Computed values

CH3CHNCH3* ⟶ CH3CNCH3* + H* at the Si-terminated (011) facet of RhSi (MnP structure type, lattice constants b < a < c) was studied in rev-vdW-DF2, where its C-H distance in the transition state (breaking bond) equals 1.45 Å, its magnitude of the transition state's imaginary frequency (rigid slab) equals 849 cm-1, its net Bader charge on the adsorbate in the transition state equals -0.96 e and its zero-point correction to the forward barrier equals -0.14 eV.
Within rev-vdW-DF2, the bond scission of adsorbed C2H5 that gives CH3CH* and H* on rhodium (111) is found to have a C-H distance in the transition state (breaking bond) of 1.58 Å, a magnitude of the transition state's imaginary frequency (rigid slab) of 742 cm-1, a net Bader charge on the adsorbate in the transition state of -0.11 e and a zero-point correction to the forward barrier of -0.13 eV.
the reaction Co(iPr-dad)2* → Co(CH3CH(CH3)NCHCHNC(CH3)CH3)(iPr-dad)* + H* on Al/Co-terminated CoAl(110) (iPr-dad: 1,4-diisopropyl-1,4-diazabutadiene) was studied in rev-vdW-DF2 (remark: the program warned about an electronic state), where its C-H distance in the transition state (breaking bond) equals 1.57 Å, its magnitude of the transition state's imaginary frequency (rigid slab) equals 334 cm-1, its net Bader charge on the adsorbate in the transition state equals -0.86 e and its zero-point correction to the forward barrier equals -0.11 eV.
NCHO* + O* → NCO* + OH* on Cu(111) was studied in rev-vdW-DF2, where its C-H distance in the transition state (breaking bond) equals 1.28 Å, its H-O distance in the transition state (forming bond) equals 1.42 Å, its magnitude of the transition state's imaginary frequency (rigid slab) equals 1229 cm-1, its net Bader charge on the adsorbate in the transition state equals -1.52 e and its zero-point correction to the forward barrier equals -0.15 eV.